Calculated properties

Task: estimate the PBEsol on rescaled r²SCAN geometries result for the He–vacancy complex in titanium (P6₃/mmc) (He with 3 Ti in its coordination shell, energy to create the vacancy included, uptake from He gas) (remark: not checked against measurements).
Answer: solution energy (without zero-point energy) 3.69 eV and solution energy (with zero-point energy from r2SCAN) 3.75 eV

Q: What does ωB97M-V/SMD//B3LYP-D4 give for aqueous-phase scission of the silicon–germanium bond in SiF₃-Ge(GeH₃)₃ (a molecular model for SiGe) by HF (associative pathway, 3 additional explicit waters, etchant concentration 1 mol/L) (remark: this method missed its lab check)?
A: The Gibbs energy of the reactant complex relative to the separated reactants (25 °C) is 31.5 kJ/mol, the Gibbs energy of the first intermediate relative to the separated reactants (adduct, 25 °C) is 9.2 kJ/mol, the Gibbs energy of the second transition state relative to the separated reactants (Si-Ge breaks, 25 °C) is 72.9 kJ/mol, the Gibbs energy of the second intermediate relative to the separated reactants (with the bond broken and a new group on the center, 25 °C) is 64.7 kJ/mol, the Gibbs energy of the third transition state relative to the separated reactants (Si-O forms and H transfer, 25 °C) is 66.4 kJ/mol and the Gibbs energy of the product complex relative to the separated reactants (25 °C) is -68.2 kJ/mol.

Q: What does LDA give for polar orthorhombic (Pca21) Hf0.5Zr0.5O2 with Sn on 6.25% of the cation sites ((111) film at -2% biaxial strain, one quasi-random Hf15Zr15Sn2O64 cell, lowest unconstrained path found for polarization reversal in 32 formula units) (remark: not checked against measurements)?
A: The switching barrier is 27.0 meV per formula unit.

Task: estimate the PBEsol ΔSCF on r²SCAN geometries result for the Y-Al pair (YZr–AlHf) in ordered Hf₀.₅Zr₀.₅O₂ (Pc) (polar orthorhombic phase, Hf and Zr in alternate (001) planes, charge -2, atom: Al with 6 O at 1.86 to 2.11 Å, part of the defect) (remark: such values missed their lab check, which had only other elements).
Answer: core-level Al 2p binding-energy shift (relative to Al on Hf's site at charge -1) -0.19 eV

Q: What does r²SCAN+rVV10 on rev-vdW-DF2 geometries give for an ordered monolayer of the carboxylic acid C13H10O2 (R-COOH → RCOO* + H*, R = biphenyl-4-yl, H* on a surface anion) on clean rutile SnO₂ (110) surface (remark: not checked against measurements; sensitive to the slab's thickness; a small difference, which magnifies errors; at one density or more, not every molecule is bonded to the surface; at one density or more, protons moved, so the layer isn't quite the equation's product)?
A: The reaction energy per added molecule (on going from 3.11 to 4.66 per nm², negative if favourable) is -2.0 eV.

Q: What does r²SCAN+rVV10 give for the removal of one surface atom as TaF(g) on initially bare cubic TaN(100), after adsorbing 5.2 F per nm² (0.77 nm² cell) (remark: not checked against measurements; an upper bound; r2SCAN+rVV10's magnetism here may be an artefact; the starting surface has a lower form)?
A: The removal energy (at the easiest site found, with any ligands taken from the surface) is 8.16 eV.

Q: What does r²SCAN on r²SCAN+rVV10 geometries give for a free-standing (110) film of 6 cation layers cut from rutile (P42/mnm) GeO2 (2×1 cell, bare) (remark: not checked against measurements)?
A: The surface energy (mean of both faces) is 1.19 J/m², the energy relative to the bulk rutile (P42/mnm) phase is 221.0 meV per cation and the magnitude of the difference between its faces' vacuum levels is 0.00 eV.

Q: What does RPBE//rev-vdW-DF2 give for AlHCp adsorbed on Al-terminated NiAl(100) (remark: the same calculation in rev-vdW-DF2 missed its lab check; an adsorbate's ring lies on the surface, and has nearly left its metal)?
A: The formation energy (against Al(s), CH4(g) and H2(g)) is 5.43 eV.

Task: estimate the r2SCAN result for C in an interstitial position (Cᵢ) in niobium disilicide (P6₂22) (lowest-energy site, C coordinated by 4 Si).
Answer: Bader charge of C -2.46 e and Bader volume of C 13.4 Å³

Task: estimate the r²SCAN+rVV10//rev-vdW-DF2 result for SiHCl₃(ads) → SiHCl₂(ads) + Cl(ads) on Mo₃Si(110) (Si termination, Si precoverage 8.9 nm⁻²) (surface cell area 1.35 nm²) (remark: the same calculation in rev-vdW-DF2 missed its lab check on clean surfaces' barriers; it binds differently on the clean surface; the clean surface's value is doubtful).
Answer: energy of the transition state less that on the clean surface, both relative to the gas 0.81 eV

Task: estimate the r²SCAN on HSE06 geometries result for a substitutional Y atom (YC) in diamond (carbon) (charge 0, spin 1/2, about Cs symmetry, nucleus: C with 4 C at 1.51 to 1.56 Å, 2.19 Å from the atom with the most spin, mean of 2 alike) (remark: in a test radical the isotropic part was over 25% off the all-electron value).
Answer: isotropic ¹³C hyperfine coupling a 30.1 MHz and axial ¹³C hyperfine coupling b (A∥ = a + 2b) 3.00 MHz

Q: What does HSE06 give for the vacancy-vacancy pair (VZn–VZn) in zinc-blende ZnSe (F4̄3m) (minimum-energy configuration at every charge state) (remark: the pair may not be bound; not checked against measurements)?
A: The change in formation energy at a hydrostatic volume change of -1.5% (charge -4, Fermi level at the valence band top) is -108 meV, the change in formation energy at a hydrostatic volume change of +1.5% (charge -4, Fermi level at the valence band top) is 74 meV, the change in formation energy at -2% biaxial strain in the (001) plane in the most favourable orientation (charge -4, Fermi level at the valence band top) is -401 meV, the change in formation energy at +2% biaxial strain in the (001) plane in the most favourable orientation (charge -4, Fermi level at the valence band top) is -344 meV, the change in formation energy at -1% strain under uniaxial stress along [110] in the most favourable orientation (charge -4, Fermi level at the valence band top) is -218 meV and the change in formation energy at +1% strain under uniaxial stress along [110] in the most favourable orientation (charge -4, Fermi level at the valence band top) is -82 meV.

Q: What does transition-state theory on r²SCAN+rVV10 give for the reaction O-SbCl2* + H2S → O-SbCl(SH)* + HCl (co-reactant's ligand exchange; following O-H* + SbCl3 → O-SbCl2* + HCl; the grafted Sb is bonded to one O of the surface) on α-cristobalite SiO₂(101) terminated by 4.9 non-geminal single silanol groups per nm² (1.63 nm² surface cell) (remark: this method missed its lab check on barriers; a higher saddle may lie on the way; the products lie above the transition state)?
A: The log10 of the rate constant of crossing the barrier in s⁻¹ (from the adsorbed state, 300 °C) is 5.5 and the log10 of the rate constant of crossing the barrier in s⁻¹ (from the adsorbed state, 400 °C) is 6.3.

Task: estimate the HSE06 result for the N-Mg pair (NO–MgTi) in anatase titanium dioxide (I4₁/amd) (charge 0, spin 1/2, about Cs symmetry, nucleus: Ti with 5 O at 1.85 to 2.11 Å and 1 N at 1.95 Å, 1.95 Å from the atom with the most spin).
Answer: principal ⁴⁷Ti hyperfine value (smallest in size) 3.61 MHz, principal ⁴⁷Ti hyperfine value (middle in size) 3.76 MHz, principal ⁴⁷Ti hyperfine value (largest in size) 4.48 MHz and core-polarization part of the isotropic ⁴⁷Ti hyperfine coupling -1.39 MHz

Q: What does HSE06 ΔSCF on r²SCAN geometries give for the F-Sr pair (Fᵢ–Sr_{Zr}) in monoclinic zirconia (charge -3, atom: F with 3 Zr at 2.23 to 2.80 Å, 8 O at 2.39 to 2.85 Å and 1 Sr at 2.49 Å, part of the defect) (remark: such values missed their lab check, which had only other elements)?
A: The core-level F 1s binding-energy shift (relative to F on O's site at charge +1) is -2.27 eV.

Task: estimate the LAK ΔSCF on r²SCAN geometries result for an O atom (neighbours Zn at 2.12 Å (which has 4 O), In at 2.15 Å (5 O), In at 2.15 Å (6 O), In at 2.18 Å (5 O)) in amorphous In-Ga-Zn oxide (In:Ga:Zn = 10:1:1) (defect-free, quenched sample 7) (remark: not checked against measurements; a learned potential made the glass).
Answer: core-level O 1s binding-energy shift (relative to its element's mean in the defect-free film) 0.31 eV

Q: What does r2SCAN give for intergranular diffusion of Ge along the Σ5 (210)[001] symmetrical tilt boundary in fcc Rh (remark: this method missed its lab check)?
A: The migration barrier of the pair of substitutional Ge and a vacancy on Rh sites (along [001]) is 1.03 eV, the migration barrier of the pair of substitutional Ge and a vacancy on Rh sites (along [1-20]) is 1.56 eV and the migration barrier of the Ge interstitial or interstitialcy (along [001]) is 1.10 eV.

Q: What does r2SCAN give for an ordered alloy with Mg on 1 of 16 Ge sites in Ge (Fd-3m) (neutral Ge15Mg cell of symmetry F-43m, in tension along [111], other stresses relaxed)?
A: The strain energy (at 1% tensile strain) is 0.7 meV/atom, the strain energy (at 2.5% tensile strain) is 4.1 meV/atom, the strain energy (at 5% tensile strain) is 15.7 meV/atom, the strain energy (at 7.5% tensile strain) is 34.5 meV/atom, the strain energy (at 10% tensile strain) is 60.8 meV/atom and the strain energy (at 12.5% tensile strain) is 93.4 meV/atom.

Task: estimate the r2SCAN result for the H-Sn pair (Hᵢ–Sn_{Ga}) in hexagonal gallium nitride (net spin moment: 0 μB for charge +2, 1 μB for charge +1, metastable defect configuration for charge +2) (remark: one charge is never the lowest (negative U); the pair isn't bound at some charges; one vibration describes it poorly; from an extrapolated curve; such barriers missed their lab check, and real ones can be far lower).
Answer: classical capture barrier from the configuration-coordinate curves (electron capture at charge +2) 0.33 eV, Marcus capture barrier (electron capture at charge +2) 0.11 eV and Marcus capture barrier (hole capture at charge +1) 0.01 eV

Task: estimate the PBEsol on HSE06 geometries result for the Cl-Ca pair (ClO–CaGa) in monoclinic gallium oxide (charge +1, spin 1/2, on the O site with 3 Ga at a mean 1.91 Å and the Ga site with 6 O at a mean 2.00 Å, about C1 symmetry, nucleus: O with 3 Ga at 1.86 to 1.96 Å, 2.71 Å from the atom with the most spin).
Answer: isotropic ¹⁷O hyperfine coupling a -5.98 MHz, axial ¹⁷O hyperfine coupling b (A∥ = a + 2b) -12.9 MHz, quadrupole coupling eQVzz/h of ¹⁷O 5.89 MHz and net spin on the atom (in its Voronoi cell) 0.081 electrons

Task: estimate the harmonic transition-state theory on r²SCAN+rVV10//rev-vdW-DF2 result for the reaction MoCl4* + Si* → MoCl3* + SiCl* on Mo(321) precovered with 5.4 Si per nm² (1.11 nm² cell) (remark: the same calculation in rev-vdW-DF2 missed its lab check on clean surfaces' barriers; it may split as it lands; may be too fast, as any rise to the separated fragments isn't counted).
Answer: log10 of the forward rate constant in s⁻¹ (200 °C, per site at unit coverages) 9.1, log10 of the forward rate constant in s⁻¹ (300 °C, per site at unit coverages) 9.7 and log10 of the forward rate constant in s⁻¹ (400 °C, per site at unit coverages) 10.2

Q: What does r²SCAN with semicore states give for a Zn atom (bonded to 4 O at 1.91 to 2.28 Å) in a-GaZnO (Ga:Zn = 1:5) (quenched structure 6, no defects) (remark: such values missed their lab check; a learned potential made the glass)?
A: The quadrupole coupling C_Q of ⁶⁷Zn is 30.5 MHz.

Task: estimate the binary-encounter-Bethe (BEB) theory on Hartree-Fock orbitals with an ωB97M-V threshold result for gaseous GeCl3(OCH2CF3) (name: trichloro(2,2,2-trifluoroethoxy)germane) (remark: this method missed its lab check).
Answer: peak total electron-impact ionization cross section 18.1 Å²

Task: estimate the r²SCAN+rVV10 result for Rh on Sb's site in orthorhombic Sb2Se3 (Pnma) (on the 4c site with 5 Se neighbours at a mean 2.84 Å) (remark: this charge state isn't settled).
Answer: Bader charge of the Rh atom (defect charge +2) 0.39 e, Bader charge of the Rh atom (defect charge 0) 0.36 e and Bader charge of the Rh atom (defect charge -4) -0.18 e

Q: What does r²SCAN molecular dynamics give for the recoil ejection of AlF from the surface of F-bearing amorphous Al₂O₃, rearranged (AlF (bridging ligands included) given a 21.05 eV kick normal to and out of the surface, 4 Al-O, 1 Al-F and 1 F-Al bonds to the surface, Al lying 2.99 Å below the top atom, 1.11 nm² lateral cell, 0 K, one MD run) (remark: a learned potential made the glass)?
A: The gain in potential energy (at 55.93 fs) is 13.12 eV, the gain in potential energy (at 77.75 fs) is 11.96 eV, the gain in potential energy (at 95.45 fs) is 13.09 eV and the gain in potential energy (at 113.92 fs) is 13.11 eV.

Task: estimate the optB88-vdW//rev-vdW-DF2 result for the reaction SiCl₃N(C(CH₃)(NCH₃))(CH₃)* → SiCl₂N(C(CH₃)(NCH₃))(CH₃)* + Cl* on Ni/Si-terminated NiSi(010) (axes b < a < c) (remark: the same calculation in rev-vdW-DF2 missed its lab check; a lower, chelated state may have been missed; the saddle is mainly another motion than the bond's breaking).
Answer: activation barrier from the adsorbed reactant 0.58 eV

Q: What does RPBE//rev-vdW-DF2 give for the reaction AlBr* + H* → Al* + HBr* on Al-terminated D023-ZrAl3(110) (remark: the path's real top is probably higher; only an estimate, as no saddle converged)?
A: The activation barrier from the separately adsorbed reactants is 1.67 eV.

Q: What does RPBE//rev-vdW-DF2 give for the reaction CH3CH2I* → C2H5* + I* on Ir(111) precovered with 1.9 hfac per nm² (1.61 nm² cell, hfac: hexafluoroacetylacetonate) (remark: not checked against measurements)?
A: The reaction energy (each species adsorbed separately) is -1.09 eV.

Task: estimate the PBEsol on r²SCAN geometries result for an added iridium atom in amorphous SiO₂ of low density (ground-state site in each structural model, averaged over models) (remark: not checked against measurements; the glass is a bond-switching model).
Answer: transition level above valence band (+2/+1) 0.62 eV, transition level above valence band (+1/0) 1.73 eV and transition level above valence band (0/-1) 3.72 eV

Task: estimate the ωB97M-V//r²SCAN+rVV10 result for the etch reaction NiF2(s) + CH3OH(g) → NiF(OCH3)(g) + HF(g) of NiF₂ (bulk) (P42/mnm) (remark: only r2SCAN+rVV10 has a lab check's verdict).
Answer: overall reaction energy per atom removed 3.67 eV

Q: What does PBEsol on HSE06 geometries give for Au on Si's site next to interstitial Mn in diamond cubic Si (Fd-3m) (charge -1, spin 5/2, about C3v symmetry, nucleus: Si with 4 Si at 2.36 to 2.44 Å and 1 Mn at 2.73 Å, 2.73 Å from the atom with the most spin, mean of 3 alike) (remark: not a gapped ground state in this method; sensitive to the k-mesh; the isotropic part lacks core polarization)?
A: The isotropic ²⁹Si hyperfine coupling a is -0.95 MHz and the axial ²⁹Si hyperfine coupling b (A∥ = a + 2b) is -1.24 MHz.

Q: What does r2SCAN give for Na_i at the Zn-terminated core of the 30° Shockley partial in zinc telluride (F4̄3m) (Burgers vector 1/6⟨112⟩, line along ⟨110⟩, glide plane (111), core structure: glide set, unreconstructed, one defect per 17.3 Å of line) (remark: this method missed its lab check in Si; the core shifts or is rebuilt, so it depends on the defects' spacing; includes the potential of a charged line, which depends on the cell)?
A: The binding energy to the dislocation (positive if they attract, Fermi level 0.44 eV above the valence band) is -0.07 eV and the binding energy to the dislocation (positive if they attract, Fermi level 1.04 eV above the valence band) is 0.70 eV.